HSE06+rVV10 on r2SCAN+rVV10 geometries run on single Nb atom on free-standing graphene with a three-atom vacancy (remark: the same calculation in r2SCAN+rVV10 missed its lab check) finished: binding energy at the most stable site, relative to the free atom (positive = bound) = 9.29 eV, energy at the top of the pass-through barrier, relative to the atom far from the sheet = -9.29 eV, most favourable site energy, adatom on the perfect sheet taken as zero = -8.09 eV, energy relative to an adatom on the pristine sheet at the transition state for passing through = -8.09 eV
HSE06+rVV10 on r2SCAN+rVV10 geometries run on Re (single atom) / free-standing 1L h-BN with tetravacancy (1 N + 3 adjacent atoms missing) (remark: the same calculation in r2SCAN+rVV10 missed its lab check; a second code binds it more weakly) finished: binding energy at the most stable site, relative to the free atom (positive = bound) = 9.67 eV
r2SCAN+rVV10 run on single sulfur atom on a perfect, unsupported monolayer of hexagonal BN (remark: barely checked against measurements) finished: binding energy at the most stable site (relative to the free atom, positive if bound) = 0.75 eV
r2SCAN run on Cu (copper) (No. 225), pair of substitutional In and Rh atoms on the Cu sublattice, 108-site supercell, 2.63 Å apart, on lattice sites 2.53 Å apart, sharing 4 host neighbours (remark: this method missed its lab check on indium's pairs in Cu and Ag) finished: binding energy (positive for attraction) = 0.138 eV
r2SCAN+rVV10 run on Au (single atom) / free-standing 1L h-BN with tetravacancy (1 N + 3 adjacent atoms missing) (remark: this method missed its lab check) finished: binding energy at the most stable site, relative to the free atom (positive = bound) = 5.27 eV, most favourable site energy per Au atom relative to bulk Au = -1.45 eV, most favourable site energy, adatom on the perfect sheet taken as zero = -4.73 eV
PBEsol on rescaled r2SCAN geometries run on Ir (iridium) (No. 225), interstitial hydrogen paired with off-centre substitutional oxygen on the iridium site, 108-site supercell (remark: not checked against measurements; may include binding to the vacancy beside O) finished: binding energy of the lowest-energy configuration found (positive = attractive) = 0.918 eV
RPBE on r2SCAN+rVV10 geometries run on Mn adatom on free-standing 1H-MoSe2 monolayer with a MoSe_6 vacancy, one Mo removed with all six nearest Se (remark: the same calculation in r2SCAN+rVV10 missed its lab check; the empty opening is metastable; a lower state that displaces an atom of the sheet isn't counted) finished: binding energy at the most stable site, relative to the free atom (positive = bound) = 4.44 eV, most favourable site energy, adatom on the perfect sheet taken as zero = -4.27 eV
r2SCAN+rVV10 run on Li adatom on free-standing 1H-WS2 monolayer with a WS_6 vacancy, one W removed with all six nearest S (remark: this method missed its lab check; the empty opening is metastable) finished: binding energy at the most stable site, relative to the free atom (positive = bound) = 3.65 eV, energy at the top of the pass-through barrier, relative to the atom far from the sheet = -3.64 eV, most favourable site energy per Li atom relative to bulk Li = -2.03 eV, transition-state energy for passing through the sheet, relative to bulk Li = -2.02 eV, most favourable site energy, adatom on the perfect sheet taken as zero = -2.20 eV, energy relative to an adatom on the pristine sheet at the transition state for passing through = -2.19 eV
r2SCAN+rVV10 on rev-vdW-DF2 geometries run on one Sn atom on suspended single-layer 1H-TaS2 with one O substituting for S on the upper side (remark: this method missed its lab check; noisy, as this method makes the sheet falsely magnetic) finished: binding energy at the most stable site, relative to the free atom (positive = bound) = 3.78 eV, energy at the top of the pass-through barrier, relative to the atom far from the sheet = 2.00 eV, most favourable site energy, adatom on the perfect sheet taken as zero = -0.24 eV, energy relative to an adatom on the pristine sheet at the transition state for passing through = 5.54 eV
r2SCAN+rVV10 run on one Mg atom on free-standing graphene with a six-atom hole (one ring) whose 6 rim atoms each carry one H (remark: this method missed its lab check) finished: binding energy at the most stable site, relative to the free atom (positive = bound) = 0.22 eV, energy at the top of the pass-through barrier, relative to the atom far from the sheet = 1.89 eV, most favourable site energy per Mg atom relative to bulk Mg = 1.60 eV, transition-state energy for passing through the sheet, relative to bulk Mg = 3.71 eV, most favourable site energy, adatom on the perfect sheet taken as zero = -0.08 eV, energy relative to an adatom on the pristine sheet at the transition state for passing through = 2.04 eV
rev-vdW-DF2 on r2SCAN+rVV10 geometries run on one Mg atom on defect-free freestanding single-layer 1H-WSe2 (remark: the same calculation in r2SCAN+rVV10 missed its lab check) finished: binding energy at the most stable site, relative to the free atom (positive = bound) = 0.25 eV, energy at the top of the pass-through barrier, relative to the atom far from the sheet = 4.01 eV
RPBE on r2SCAN+rVV10 geometries run on one In atom on free-standing monolayer 1T-PtS2 with one S vacancy in the upper face (remark: the same calculation in r2SCAN+rVV10 missed its lab check) finished: binding energy at the most stable site, relative to the free atom (positive = bound) = 1.96 eV, energy at the top of the pass-through barrier, relative to the atom far from the sheet = 0.59 eV, most favourable site energy, adatom on the perfect sheet taken as zero = -0.99 eV, energy relative to an adatom on the pristine sheet at the transition state for passing through = 1.55 eV
RPBE on r2SCAN+rVV10 geometries run on one Na atom on defect-free freestanding single-layer 1H-WSe2 (remark: the same calculation in r2SCAN+rVV10 missed its lab check) finished: binding energy at the most stable site, relative to the free atom (positive = bound) = 0.17 eV, energy at the top of the pass-through barrier, relative to the atom far from the sheet = 6.03 eV
rev-vdW-DF2 on r2SCAN+rVV10 geometries run on one Ca atom on free-standing pristine monolayer 1T-PtS2 (remark: the same calculation in r2SCAN+rVV10 missed its lab check) finished: binding energy at the most stable site, relative to the free atom (positive = bound) = 2.81 eV, energy at the top of the pass-through barrier, relative to the atom far from the sheet = 0.27 eV
rev-vdW-DF2 on r2SCAN+rVV10 geometries run on one Re atom on free-standing pristine monolayer 1H-WSe2 (remark: the same calculation in r2SCAN+rVV10 missed its lab check; a second code binds it more weakly; a lower state that displaces an atom of the sheet isn't counted) finished: binding energy at the most stable site, relative to the free atom (positive = bound) = 2.08 eV
r2SCAN run on Al (aluminium) (No. 225), pair of substitutional manganese (replacing aluminum) and interstitial nitrogen atoms, 108-site supercell (remark: not checked against measurements; may not be converged with the k-mesh) finished: binding energy of the lowest-energy configuration found (positive = attractive) = 0.057 eV